First-principles data

Crystal & Space group & System & Method & Remark & Result \\
\hline
monoclinic HfO$_2$ & - & Ni$_\text{Hf}$, charge -1, spin 1/2, about C1 symmetry, nucleus: Hf with 7 O at 2.04 to 2.25 Å, 3.78 Å from the atom with the most spin & HSE06 & hardly checked against measurements for such a metal; the ground state is unsure; the isotropic part lacks core polarization & principal ¹⁷⁷Hf hyperfine value (smallest in size) -3.75 MHz; principal ¹⁷⁷Hf hyperfine value (middle in size) -3.80 MHz; principal ¹⁷⁷Hf hyperfine value (largest in size) -6.91 MHz \\
clean Mo(110) surface & - & surface Mo atom (bonded to 10 Mo, and to C and O of the adsorbate; 0.1 Å above the adsorbate-free surface's top heavy atom) beside intact adsorbed acetone, coverage = 0.89/nm2 & PBEsol ΔSCF on r2SCAN+rVV10 geometries & - & core-level Mo 3d5/2 binding energy (from the Fermi level, calibrated to one measured line) 227.81 eV; core-level Mo 3d5/2 binding-energy shift (relative to the substrate's own line) -0.09 eV \\
bcc W(100) with a single F adatom per supercell & - & slab cell with in-plane area A = 161 Å^2 & PBEsol + Boltzmann transport & the same calculation in r2SCAN missed its lab check; the bare face reconstructs in this cell & diffuseness 1 - p of electron scattering (share of drift momentum lost, 0 if specular) 0.591; added resistivity times thickness per surface of a thick film 10.23 μΩ cm nm; diffuse-scattering cross-section per defect 18.0 Å²; rise in resistivity times thickness over the clean surface's, scaled to one defect per nm² 3.12 μΩ cm nm \\
CoSi & P2$_1$3 & Hf$_\text{Co}$ & r2SCAN & not checked against measurements; may not be converged with the cell's size & formation energy relative to that of Hf's most stable site (extreme Co-rich limit, where a native defect costs no energy) 3.64 eV; formation energy relative to that of Hf's most stable site (extreme Si-rich limit, where a native defect costs no energy) 0.28 eV; formation energy relative to that of Hf's most stable site (chemical potentials midway between their two extremes) 1.96 eV \\